{"formula": "SrHf7", "sg": "Pmm2", "xc": "SevenNet-0 (machine-learned potential)", "remark": "doubtful: it relaxed to a cell whose proportions differ from the given one's by over 8%", "formation energy from the elements [eV/atom]": 0.29}
{"formula": "hexagonal NbReS2Te2", "sg": "P-6m2, hexagonal", "xc": "PBE+D3(BJ)", "formation energy from the elements [eV/atom]": -0.34}
{"formula": "Cr3NiAs4", "sg": "P-3m1", "xc": "LAK", "remark": "doubtful: it includes the strain energy of another functional's geometry", "formation energy from the elements [eV/atom]": -0.24}
{"formula": "orthorhombic ordered Ge0.25Si0.75O2", "sg": "Pmm2, orthorhombic", "xc": "PBEsol", "formation energy from the elements [eV/atom]": -2.52}
{"formula": "hexagonal Mn2P (dimanganese phosphide)", "sg": "P-62m, hexagonal", "case": "ferromagnetic configuration", "xc": "revTPSS", "formation energy from the elements [eV/atom]": -0.59}
{"formula": "trigonal ordered WS0.75Se1.25", "sg": "P3m1, trigonal", "xc": "LDA", "formation energy from the elements [eV/atom]": -0.79}
{"formula": "titania(B)", "sg": "C2/m, monoclinic", "xc": "PBEsol", "remark": "doubtful: it includes the strain energy of another functional's geometry", "formation energy from the elements [eV/atom]": -3.10, "experiment": "TiO2 (rutile, P42/mnm): formation enthalpy -944 kJ/mol (298.15 K)"}
{"formula": "orthorhombic RuCo", "sg": "Cmmm, orthorhombic", "xc": "PBEsol", "formation energy from the elements [eV/atom]": 0.42}
{"formula": "tetragonal YSc2N3", "sg": "P4/mmm, tetragonal", "xc": "PET-MAD-S 1.6 (machine-learned potential)", "formation energy from the elements [eV/atom]": -2.08}
{"formula": "tetragonal CuCo3PtNi3", "sg": "P-4m2, tetragonal", "xc": "MACE-MPA-0 (machine-learned potential)", "formation energy from the elements [eV/atom]": 0.00}
{"formula": "rhombohedral Ti3TaCo8", "sg": "R3m, rhombohedral", "xc": "PBEsol", "formation energy from the elements [eV/atom]": -0.33}
{"formula": "tetragonal Li4SrSe2I2", "sg": "P4/mmm, tetragonal", "xc": "PBE", "remark": "doubtful: it includes the strain energy of another functional's geometry", "formation energy from the elements [eV/atom]": -1.36}